According to HSE06, Mn on Hf's site in monoclinic HfO2 (P21/c) (net spin 4 μB at charge -1 and 5 μB at charge -2) (remark: such energies were too low in their lab check) has a vertical optical emission energy, conduction band to defect, charge -1 before capture of 1.26 eV and a vertical electron photoionization energy of the defect in charge state -2 of 4.26 eV.

At the HISS level, vanadium (V, which isn't a vacancy) on Si's site in beta-Si3N4 (P63/m) (net spin 2 μB at charge -1 and 3 μB at charge -2) (remark: such values missed their lab check) shows a vertical optical emission energy, conduction band to defect, charge -1 before capture of 0.34 eV, a vertical electron photoionization energy of the defect in charge state -2 of 1.96 eV, an Eem^vert (h⁺ capture, initial q = -2) of 4.67 eV and a Franck-Condon photoionization energy for hole release from charge -1 of 6.29 eV.

According to DD-r2SCAN, Sc replacing Ga paired with a vacant Ga site in α-gallium(III) nitride (total magnetization (μB): 3 for q = 0, 2 for q = -1) (remark: the spin is unsure; such values missed their lab check) has a vertical optical emission energy, conduction band to defect, charge 0 before capture of 1.46 eV, a vertical electron photoionization energy of the defect in charge state -1 of 2.66 eV, an Eem^vert (h⁺ capture, initial q = -1) of 1.03 eV and a Franck-Condon photoionization energy for hole release from charge 0 of 2.23 eV.

At the HSE06 level, Ti at a substitutional site in c-silicon (total magnetization (μB): 0 for q = 0, 1 for q = -1) (remark: such energies were too low in their lab check) shows a vertical optical emission energy, conduction band to defect, charge 0 before capture of 0.16 eV, a vertical electron photoionization energy of the defect in charge state -1 of 0.22 eV, an Eem^vert (h⁺ capture, initial q = -1) of 0.92 eV and a Franck-Condon photoionization energy for hole release from charge 0 of 0.98 eV.

At the r2SCAN level, F replacing C paired with a vacant Si site in 4H-silicon carbide (hexagonal C site plus cubic (k) Si site, M(q = 0) = 1 μ_B, M(q = -1) = 0 μ_B) (remark: such energies were too low in their lab check) shows a vertical optical emission energy, conduction band to defect, charge 0 before capture of 0.58 eV, a vertical electron photoionization energy of the defect in charge state -1 of 1.18 eV, an Eem^vert (h⁺ capture, initial q = -1) of 1.43 eV and a Franck-Condon photoionization energy for hole release from charge 0 of 2.03 eV.

According to DD-r2SCAN, interstitial N in β-Ga2O3 (C2/m) (net spin 1 μB at charge +2 and 2 μB at charge +1, in a metastable form at charge +2) (remark: the host also self-traps holes; such values missed their lab check) has an Eem^vert (h⁺ capture, initial q = +1) of 0.13 eV and a Franck-Condon photoionization energy for hole release from charge +2 of 3.76 eV.

At the HSE06 level, Ge on N's site in wurtzite AlN (P63mc) (net spin 3 μB at charge +2 and 2 μB at charge +1) (remark: such energies were too low in their lab check) shows a vertical optical emission energy, conduction band to defect, charge +2 before capture of 3.05 eV, a vertical electron photoionization energy of the defect in charge state +1 of 4.55 eV, an Eem^vert (h⁺ capture, initial q = +1) of 1.05 eV and a Franck-Condon photoionization energy for hole release from charge +2 of 2.54 eV.

At the r2SCAN level, Mn replacing Ga in InGaZnO4 (IGZO) (P2/m) (ordered cations, spin moment of 2 μB in the +2 charge state and 3 μB in the +1 charge state) (remark: one charge would lose its carrier to a band; such energies were too low in their lab check) shows a vertical optical emission energy, conduction band to defect, charge +2 before capture of 0.87 eV and a Franck-Condon photoionization energy for hole release from charge +2 of 0.92 eV.

At the HSE06 level, Mg replacing Si in alpha-quartz silicon dioxide (P3_221) (total magnetization (μB): 1 for q = -1, 0 for q = -2) (remark: such energies were too low in their lab check) shows a vertical optical emission energy, conduction band to defect, charge -1 before capture of 3.45 eV, a vertical electron photoionization energy of the defect in charge state -2 of 5.63 eV, an Eem^vert (h⁺ capture, initial q = -2) of 2.19 eV and a Franck-Condon photoionization energy for hole release from charge -1 of 4.38 eV.

At the HISS level, S replacing O in alpha-aluminum oxide (μ_tot(q = +3) = 1 μB, μ_tot(q = +2) = 0 μB, q = +2 in a metastable atomic configuration) (remark: it has rearranged away from the named sites; one charge is never the lowest (negative U); such values missed their lab check) shows a vertical optical emission energy, conduction band to defect, charge +3 before capture of 4.12 eV, a vertical electron photoionization energy of the defect in charge state +2 of 9.12 eV, an Eem^vert (h⁺ capture, initial q = +2) of 0.32 eV and a Franck-Condon photoionization energy for hole release from charge +3 of 5.32 eV.

At the HSE06 level, Cr on In's site in bixbyite In2O3 (Ia-3) (on the In site with 6 O neighbours at a mean 2.19 Å, net spin 1 μB at charge +2 and 2 μB at charge +1) (remark: such energies were too low in their lab check) shows a vertical optical emission energy, conduction band to defect, charge +2 before capture of 0.73 eV.

At the HSE06 level, Te replacing O in monoclinic zirconium dioxide (P2_1/c) (3-fold Zr-coordinated O site, mean distance 2.09 Å, total magnetic moment 1 μB for q = +1 and 0 μB for q = 0) (remark: it has rearranged away from the named sites; one charge is never the lowest (negative U); such energies were too low in their lab check) shows a vertical optical emission energy, conduction band to defect, charge +1 before capture of 1.53 eV and a vertical electron photoionization energy of the defect in charge state 0 of 3.59 eV.

According to r2SCAN, Fe at a substitutional site in diamond-cubic germanium (μ_tot(q = 0) = 2 μB, μ_tot(q = -1) = 3 μB, q = -1 in a metastable atomic configuration) (remark: the spin is unsure; may be a broken-symmetry spin state; a lower electronic state was found; depends on the cell's size; such energies were too low in their lab check) has a vertical optical emission energy, conduction band to defect, charge 0 before capture of 0.26 eV, a vertical electron photoionization energy of the defect in charge state -1 of 0.36 eV, an Eem^vert (h⁺ capture, initial q = -1) of 0.09 eV and a Franck-Condon photoionization energy for hole release from charge 0 of 0.19 eV.